Computed values

compound, space group, system, functional, remark, result, measured
Cl1 H1 O1 Ti1, Pmm2, "+1.6% biaxial strain in (001), no Poisson relaxation", DFT-LDA, -, electronic DOS in a window of about ±0.2 eV centered on the Fermi energy 0.618 states/eV per atom; ⟨vF⟩ 1.713 10⁵ m/s; spin polarization near the Fermi level -19.91 %; highest spin moment of any atom 0.184 μB, -
AuAg2CuIn, R3m, at 6 GPa, DFT-LDA, doubtful, electronic DOS in a window of about ±0.2 eV centered on the Fermi energy 0.257 states/eV per atom, -
Mo1 Nb1 Se3 Te1, P3m1, -1.6% (0001) biaxial strain, PBE+D3(BJ), -, electronic DOS in a window of about ±0.2 eV centered on the Fermi energy 0.804 states/eV per atom; E_strain 6.941 meV/atom; ⟨σ∥⟩ (tension positive) -2.652 GPa, -
Cu3 Pd3 Sb2, Pmm2, same cell size and shape as Ag3Cu3Sb2, DFT-LDA, -, electronic DOS in a window of about ±0.2 eV centered on the Fermi energy 0.437 states/eV per atom, -
Ge, -, -, DFT (PBE), -, electronic DOS in a window of about ±0.2 eV centered on the Fermi energy 0.027 states/eV per atom; shear modulus (VRH average) 42.53 GPa; E_VRH 99.99 GPa; C11 94.05 GPa; C44 51.43 GPa; shear sound speed (polycrystalline) 2.949 km/s, "shear modulus 54.8 GPa, Young's modulus 128 GPa, C11 128.35 GPa (single crystal, 298 K), C44 67 GPa (single crystal, 293 K, ultrasonic), transverse speed of sound 3.207 km/s (cubic, 0 K)"
Co1 Ge2 Pd1, Pmn2_1, -, DFT-LDA, -, electronic DOS in a window of about ±0.2 eV centered on the Fermi energy 0.382 states/eV per atom, -
N1 Si1 V1 Zr1, R3m, -, DFT (PBEsol), -, electronic DOS in a window of about ±0.2 eV centered on the Fermi energy 0.625 states/eV per atom; ⟨vF⟩ 3.319 10⁵ m/s, -
Cr1 Mo1 N4 W2, Cm, +0.75% (100) biaxial strain, DFT (PBEsol), doubtful, electronic DOS in a window of about ±0.2 eV centered on the Fermi energy 0.510 states/eV per atom, -
ordered Cr2Ga0.5Al0.5B2, Cmmm, -, WC, -, electronic DOS in a window of about ±0.2 eV centered on the Fermi energy 0.552 states/eV per atom, -
Pt3 S1 Se5, P3m1, "+3% biaxial strain in (0001), no Poisson relaxation", LDA+SOC, -, electronic DOS in a window of about ±0.2 eV centered on the Fermi energy 0.243 states/eV per atom, -
C1 Hf1 N1 Nb1, R3m, under uniaxial strain of -3% in the [1-100] direction, DFT-LDA, -, electronic DOS in a window of about ±0.2 eV centered on the Fermi energy 0.309 states/eV per atom; ⟨vF⟩ 6.941 10⁵ m/s; E_strain 15.01 meV/atom; uniaxial normal stress (compression negative) -14.28 GPa, -
C15 CaRh2, -, under 5 GPa pressure, WC, -, electronic DOS in a window of about ±0.2 eV centered on the Fermi energy 1.028 states/eV per atom, -
Mo1 Re1 S4, P-6m2, -, DFT (r2SCAN), -, electronic DOS in a window of about ±0.2 eV centered on the Fermi energy 0.586 states/eV per atom, -
Ba2 Bi1 Nb1 O6, P4/mmm, -, DFT (PBE), -, electronic DOS in a window of about ±0.2 eV centered on the Fermi energy 0.123 states/eV per atom, -
Nb1 Sb1 Te4, P-6m2, under uniaxial strain of +1.2% in the [1-100] direction, PBE+D3(BJ), -, electronic DOS in a window of about ±0.2 eV centered on the Fermi energy 0.881 states/eV per atom; E_strain 0.292 meV/atom; uniaxial normal stress (compression negative) 0.407 GPa, -
As1 Ga2 N1, P3m1, -, RPBE, -, electronic DOS in a window of about ±0.2 eV centered on the Fermi energy 0.148 states/eV per atom, -
MnP-type NiGe, -, -1% (010) biaxial strain, WC, -, electronic DOS in a window of about ±0.2 eV centered on the Fermi energy 0.317 states/eV per atom, -
SnSeTe, -, "sheet, +1.2% biaxial strain in its plane", PW91, -, electronic DOS in a window of about ±0.2 eV centered on the Fermi energy 0.354 states/eV per atom; E_strain 2.652 meV/atom; mean normal membrane stress (tension positive) 0.663 N/m, -
C4 Nb2 Ta1 Ti1, P2/m, under uniaxial strain of +4.5% in the [100] direction, WC, -, electronic DOS in a window of about ±0.2 eV centered on the Fermi energy 0.356 states/eV per atom, -
Ga1 Mo1, P2_13, same cell size and shape as MoSi, TPSS, -, electronic DOS in a window of about ±0.2 eV centered on the Fermi energy 0.648 states/eV per atom, -
WMo3N2, Imm2, +1.5% biaxial strain in the (001) plane, DFT (PBE), -, electronic DOS in a window of about ±0.2 eV centered on the Fermi energy 0.624 states/eV per atom; E_strain 6.863 meV/atom; ⟨σ∥⟩ (tension positive) 5.239 GPa, -
Ba1 O2 P1 Ta1, P4/mmm, -, DFT-LDA, -, electronic DOS in a window of about ±0.2 eV centered on the Fermi energy 0.206 states/eV per atom, -
Ga2 Ru2 Th1, I4/mmm, -, MS2, -, electronic DOS in a window of about ±0.2 eV centered on the Fermi energy 0.416 states/eV per atom, -
C1 N3 Zr4, Pm-3m, +2.4% (001) biaxial strain, r²SCAN+D3(BJ)-ATM+SOC, -, electronic DOS in a window of about ±0.2 eV centered on the Fermi energy 0.288 states/eV per atom, -
Ag3 Cd1, Pnnm, -0.5% (100) biaxial strain, PW91, -, electronic DOS in a window of about ±0.2 eV centered on the Fermi energy 0.269 states/eV per atom, -
ThGe2, I41/amd, "-2.25% biaxial strain in the (001) plane, other dimensions held", revTPSS, -, electronic DOS in a window of about ±0.2 eV centered on the Fermi energy 0.471 states/eV per atom, -
NaAuCl2, Amm2, -, DFT-LDA, -, electronic DOS in a window of about ±0.2 eV centered on the Fermi energy 0.102 states/eV per atom, -
Sn2Mo3Ge5, I-4m2, -, SCAN, -, electronic DOS in a window of about ±0.2 eV centered on the Fermi energy 0.730 states/eV per atom, -
In2PSb, P4/mmm, -, DFT (PBE), -, electronic DOS in a window of about ±0.2 eV centered on the Fermi energy 0.616 states/eV per atom; ⟨vF⟩ 7.151 10⁵ m/s, -
As2 W1, C2/m, -, AM05, -, electronic DOS in a window of about ±0.2 eV centered on the Fermi energy 0.372 states/eV per atom, -
Ag3Cu3AlSn, Pm, +1.2% biaxial strain in the (001) plane, DFT (PBE), -, electronic DOS in a window of about ±0.2 eV centered on the Fermi energy 0.283 states/eV per atom, -
ε-Cu3Sn, Pmmn, +2.4% (001) biaxial strain, r²SCAN+rVV10, -, electronic DOS in a window of about ±0.2 eV centered on the Fermi energy 0.238 states/eV per atom; E_strain 6.654 meV/atom; ⟨σ∥⟩ (tension positive) 3.183 GPa, -